| Formula | Symmetry | Method | Remark | Transverse wave speed cT in a polycrystalline solid [km s⁻¹] | Debye temperature from elastic wave velocities [K] |
|---|---|---|---|---|---|
| Pd-In-Sn compound Pd9In2Sn | P-3m1 | PET-OMat-S (machine-learned potential) | - | 1.921 | 253.5 |
| Ti-Rh-Pd-Ag compound TiRhPdAg | Pmmm | PBEsol | - | 2.974 | 403.8 |
| Ca-La-Co-Ni compound Ca2La4CoNi3 | Cm | MACE-MPA-0 (machine-learned potential) | - | 1.589 | 178.1 |
| Sc-Ti-Ir compound Sc2Ti3Ir | R-3m | PBEsol | - | 2.263 | 289.3 |
| Zr4AsP | Imma | MACE-MPA-0 (machine-learned potential) | - | 3.102 | 389.9 |
| Ba-Na-Cd-In compound Ba6NaCd2In3 | Immm | PET-MAD-S 1.6 (machine-learned potential) | - | 1.623 | 158.0 |
| Mo-Ir-Rh compound Mo4IrRh3 | I4/mmm | PET-OMAD-S (machine-learned potential) | - | 3.395 | 463.1 |
| Ti3Ru3IrRh2Al3 | Imm2 | PET-OMat-S (machine-learned potential) | - | 3.522 | 482.7 |
| Sr2OIBr | Ima2 | SevenNet-l3i5+D3(BJ) (machine-learned potential) | - | 1.173 | 128.2 |
| Ta-Mo-W compound Ta10MoW | P-1 | EAM (force field) | - | 2.140 | 275.0 |
| Hf2SnGeO8 | Cmmm | PBEsol | - | 3.625 | 532.0 |
| Cd2SiGeP4 | I-4 | PET-OMAD-S (machine-learned potential) | - | 2.864 | 342.4 |
| Ti-Ni-Pd compound Ti2NiPd5 | I4/mmm | PET-OMat-S (machine-learned potential) | - | 3.015 | 409.6 |
| BeCd2HgTe4 (beryllium cadmium mercury telluride) | I-42m | PBEsol | - | 1.691 | 180.3 |
| La2CoRhSi6 (lanthanum cobalt rhodium silicide) | Amm2 | HSE06 | - | 3.638 | 466.2 |
| In4PNSb2 | Amm2 | HSE06 | - | 1.971 | 219.7 |
| HgMgZnS2Se | Pm | MACE-MPA-0+D3(BJ) (machine-learned potential) | - | 1.718 | 201.4 |
| Pb4Se3S5 | Cm | PET-OMat-S (machine-learned potential) | - | 1.494 | 162.8 |
| Ag2Zn2TeO6 | C2/m | r²SCAN | - | 2.002 | 278.8 |
| KCd2InSe4 (potassium cadmium indium selenide) | I-42m | HSE06 | doubtful: it relaxed to a cell whose proportions differ from the given one's by over 8% | 1.368 | 145.4 |
| Li4TiSnN4 | C2/m | PBEsol | - | 4.766 | 742.0 |
| Cd3Hg3Se2TeS3 | Cm | Stillinger-Weber (force field) | - | 1.956 | 216.2 |
| Ru-Pt-Ni compound Ru2PtNi | Pmmm | SG4 | - | 3.187 | 449.2 |
| Li2AlGaS3Se | P1 | PET-OMat-S+D3(BJ) (machine-learned potential) | - | 2.705 | 331.1 |
| Ag2CdGeTe3Se | Cm | MACE-MPA-0 (machine-learned potential) | - | 1.399 | 147.9 |
| Mg2Sb2Se3SI2 | Cm | PBEsol | - | 2.068 | 230.3 |
| InGaAlPTe3 | Cm | PET-OMat-S (machine-learned potential) | - | 1.997 | 211.6 |
| SrCr2Sb2 (strontium chromium antimonide) | P-3m1 | HSE06 | - | 2.017 | 220.3 |
| SiGeC2 | P-4m2 | PBEsol | - | 5.991 | 880.8 |
| MgZnHg4Se4Te2 | Cm | SevenNet-l3i5 (machine-learned potential) | - | 1.374 | 146.6 |
| Sr3Mg2CoO6 (strontium magnesium cobalt oxide) | C2 | MACE-MPA-0 (machine-learned potential) | - | 2.796 | 372.2 |
| Zr2TiPt3GeSi2 | Imm2 | PET-OMat-S (machine-learned potential) | - | 2.693 | 337.7 |